rhombohedral Al2LaO6Y (R32), v_Al^{×}, pure-element reservoirs, 40-atom supercell | PBEsol | formation energy: 12.3 eV
cubic perovskite CsCdF3 (Pm-3m), neutral Cd vacancy, 40-atom cell, from the pure elements | PET-OMat-S (machine-learned potential) | formation energy: 6.7 eV
tetragonal ordered In0.75Al0.25P (P-4m2), P_In^{×} (site 1 of 2), pure-element reservoirs, 32-atom supercell | SevenNet-l3i5 (machine-learned potential) | formation energy: 1.4 eV
InGaAlSb3 (P3m1), neutral Sb vacancy (next to 3 Ga and 1 In), 24-atom cell, from the pure elements | r2SCAN+D4 (remark: doubtful: it includes the strain energy of another functional's geometry) | formation energy: 2.9 eV
SnBiSbS4, neutral Bi-on-Sb antisite in a sheet, 28-atom cell, from the pure elements | MACE-MPA-0 (machine-learned potential) | formation energy: -0.4 eV
TaMoS3Se (P3m1), neutral Mo-on-Ta antisite, 24-atom cell, from the pure elements | r2SCAN+rVV10 (remark: doubtful: it includes the strain energy of another functional's geometry) | formation energy: 0.6 eV
monoclinic Cu2In2S3Se (C2), Se_S^{×} (site 2 of 2), pure-element reservoirs, 32-atom supercell | PET-OMat-S (machine-learned potential) | formation energy: 0.1 eV
rhombohedral BeMgS4Zn2 (R3m), v_S^{×} (next to 3 Be and 1 Mg), pure-element reservoirs, 32-atom supercell | PBEsol+D3 (remark: doubtful: it includes the strain energy of another functional's geometry) | formation energy: 5.3 eV
tetragonal Se4Ti5 (I4/m), C_i^{×}, 27-atom cell, Ti-rich growth conditions | PET-OMAD-S (machine-learned potential) | formation energy: 1.5 eV
TaMo3S8 (Pmm2), neutral O interstitial, 24-atom cell, from the pure elements | PBE+D3(BJ) | formation energy: 0.1 eV
monoclinic Ge2S4Se4SiSn (Pm), v_S^{×} (next to 2 Ge and 1 Sn), pure-element reservoirs, 24-atom supercell | r2SCAN+rVV10 (remark: doubtful: it includes the strain energy of another functional's geometry) | formation energy: 1.3 eV
monoclinic MoS3SeW (Cm), v_Mo^{×}, pure-element reservoirs, 36-atom supercell | MACE-MPA-0+D3(BJ) (machine-learned potential) | formation energy: 4.4 eV